monoclinic CdCsAs (space group C2/m) / DFT (r2SCAN) / electron effective mass 0.20 m0